hybrid DFT (HSE06) run on cubic CsBC3BrF9(110) (P213, cubic), top layer F (out of CF), then half a plane of F, half a plane of F, half a plane of F, F, C (out of CF) and C, from the bulk band edges finished: valence band maximum below the vacuum level = 8.58 eV
r²SCAN+rVV10 run on monoclinic Sr6Te3SeS2(10-1) (C2/m, monoclinic), top layer Sr6Te3SeS2, then Sr6Te3SeS2, from the bulk band edges finished: valence band maximum below the vacuum level = 4.45 eV
hybrid DFT (HSE06) run on Y7ScO12 (C2/c), (001) surface, ending in Y over Y2O6, from the bulk band edges finished: valence band maximum below the vacuum level = 5.63 eV
DFT (r2SCAN) run on monoclinic sodium orthoantimonate (Na3SbO4) (P2/c, monoclinic), (10-1) slab, top layer O, then O and Na3Sb, from the bulk band edges finished: valence band maximum below the vacuum level = 5.49 eV
hybrid DFT (HSE06) run on Cu3GaAl2Se6 (C2), (001) surface, ending in CuGaSe2 over CuAlSe2 and CuGaSe2, from the bulk band edges finished: valence band maximum below the vacuum level = 5.78 eV
DFT (r2SCAN) run on cubic In4GeS4(111) (Pa-3, cubic), top layer half a plane of S, then 3 S, from the bulk band edges finished: valence band maximum below the vacuum level = 6.69 eV
DFT (r2SCAN) run on orthorhombic In2GeS4(100) (Pnma, orthorhombic), top layer S, then Ge, from the bulk band edges finished: valence band maximum below the vacuum level = 5.85 eV
r²SCAN+rVV10 run on SnTe (Pnma), (100) surface, ending in Sn over Te, from the bulk band edges finished: valence band maximum below the vacuum level = 4.31 eV
hybrid DFT (HSE06) run on BaAu2GeSe4 (I222), (010) surface, ending in 2 Se over BaAu2Ge, from the bulk band edges finished: valence band maximum below the vacuum level = 5.32 eV
hybrid DFT (HSE06) run on orthorhombic mercury zinc sulfide HgZn3S4(110) (Pmn21, orthorhombic), top layer HgS, then ZnS, from the bulk band edges finished: valence band maximum below the vacuum level = 6.45 eV
hybrid DFT (HSE06) run on monoclinic antimony trisulfide (Sb2S3) (C2/m, monoclinic), (001) slab, top layer S, then S and Sb, from the bulk band edges finished: valence band maximum below the vacuum level = 6.38 eV
hybrid DFT (HSE06) run on B2 barium telluride(321), top layer BaTe, then BaTe, from the bulk band edges finished: valence band maximum below the vacuum level = 4.11 eV [measured: BaTe (cubic, Fm-3m): ionisation energy = 4.8 eV (298 K, photoelectric threshold)]